First-principles data

With DFT (PBEsol), we obtain for GaAl2 (space group I4/mmm) (under an applied pressure of 2.5 GPa) a lattice constant a of 2.860 Å, a density of 4.292 g/cm³, a mean distance to the nearest neighbour of 2.803 Å, a shortest distance from Ga to its first shell of neighbours of 2.816 Å, a longest distance from Ga to its first shell of neighbours of 2.860 Å and a change in volume of -3.111 %.

Calculations on Ba3ZrTi2O9 (space group P4/mmm) (under biaxial strain of -1% in the (001) plane) with DFT (PBEsol) yield a lattice constant a of 4.022 Å, a lattice constant c of 12.18 Å, a density of 6.262 g/cm³, a mean distance to the nearest neighbour of 2.156 Å, a shortest distance from O to its first shell of neighbours of 1.958 Å and a longest distance from O to its first shell of neighbours of 2.145 Å.

Calculations on HfZrTi2O8 (space group Pm) with DFT (PBE) yield a lattice constant a of 6.266 Å, a lattice constant b of 3.925 Å, a lattice constant c of 9.340 Å, a density of 3.567 g/cm³, a mean distance to the nearest neighbour of 1.900 Å and a β of the conventional cell of 90.01 °.

With PBE+D3(BJ), we obtain for BiSb3Te6 (space group R3m) ([1-100] axis strained uniaxially by -1.2%) a lattice constant a of 4.265 Å, a lattice constant c of 60.23 Å, a density of 6.983 g/cm³, a mean distance to the nearest neighbour of 3.039 Å, a shortest distance from Sb to its first shell of neighbours of 2.998 Å and a longest distance from Sb to its first shell of neighbours of 3.152 Å.